At the RPBE ΔSCF on r2SCAN+rVV10 geometries level, a surface Co atom (bonded to 9 Co, and to 2 C and Co of the adsorbate; 0.3 Å above the adsorbate-free surface's top heavy atom) beside reacted CoCp2 (split into C10H8Co (on Co) and 2 × H (on Co)) on pristine Co(0001) (surface coverage 1.19 nm⁻²) (remark: its lab check passed, but had no case like this; other products may be lower; about the mean of a spin-split line) shows a ΔBE(Co 2p3/2) vs. the substrate peak of -0.25 eV. At the PBEsol ΔSCF on r2SCAN+rVV10 geometries level, a surface Co atom (bonded to 7 Si, and to Ta of the adsorbate; 0.2 Å below the adsorbate-free surface's top heavy atom) beside reacted Ta(NMe2)5 (split into C8H24N4Ta (on Co and Si) and C2H6N (on Si)) on CoSi2(111) without adsorbates, its outer trilayer consisting of one Co plane between two Si planes (surface coverage 0.91 nm⁻²) (remark: its lab check passed, but had no case like this; other products may be lower) shows a ΔBE(Co 2p3/2) vs. the substrate peak of -0.04 eV.